compound  symmetry  system  theory  remark  result
lead diiodide  P4_2/mnm, no. 136  (0 0 1)-oriented surface, 11.8 Å film  PBEsol  -  mean distance to the closest neighbouring atom 3.085 angstrom; z_max − z_min of the slab's atomic positions 9.460 angstrom; smallest interatomic separation 3.012 angstrom
Sc4PdPtCd2Zn4  Cm, no. 8  -  PBE+rVV10L  doubtful: it includes the strain energy of another functional's geometry  alloy formation enthalpy from the Amm2 parent compounds Sc2PtCdZn2 and Sc2PdCdZn2 0.256 meV per atom
CsRbGa2S4  C2  (100) surface, 10.6 Å film  PBE+D4  doubtful: it includes the strain energy of another functional's geometry  specific surface energy 0.27 J m-2
Ga2Al3P3As2  Cm, no. 8  neutral P on the Ga site (next to 3 As and 1 P), 30-atom cell  HSE06@PBE  -  theoretical widest DOS gap near the Fermi level EF 1.115 eV; theoretical occupied-unoccupied gap 0.591 eV
Zn2SeTe  P3m1, no. 156  neutral Zn vacancy (next to 4 Se), 32-atom cell, from the pure elements  PBE  -  ΔEf 2.66 eV
LiSrSb  Pnma, no. 62  substitutional Te on the Sb site, 1 in 8  r2SCAN  -  energy of substitution 0.00 eV
AgCuAl2  Imm2, no. 44  (1 0 0)-oriented surface, 8.7 Å film  PBE  -  workfunction 4.12 eV
Ni3Sn4  C2/m, no. 12  (0 0 1)-oriented surface, 15.0 Å film  PBE  doubtful: it includes the strain energy of another functional's geometry  specific surface energy 1.02 J m-2
WRuO4  P-421m  (001) surface, 5.7 Å film  PBEsol  -  specific surface energy 1.73 J m-2
HfTaC2  P4/mmm, no. 123  (1 1 0)-oriented surface, 9.0 Å film  optB88-vdW  doubtful: it includes the strain energy of another functional's geometry  specific surface energy 1.78 J m-2
Ga6N5P  Cm, no. 8  substitutional C on the N site (site 3 of 5), 1 in 10  AM05  -  theoretical occupied-unoccupied gap 0.000 eV
GeSiO4  Cmmm, no. 65  -  r2SCAN  -  lattice parameter along the a axis 6.047 angstrom; lattice constant b 6.112 angstrom; lattice parameter c 2.776 angstrom; theoretical density 5.332 g/cc; mean distance to the closest neighbouring atom 1.804 angstrom; smallest interatomic separation 1.794 angstrom